Computed values

Within rVV10, SnPb2Se4 in Cm (remark: doubtful: the cell and its end members may not have kept one structure) is found to have an enthalpy of mixing ΔH_mix from the R3̄m end members Sn₃Se₄ and Pb₃Se₄ of 14.32 meV per atom.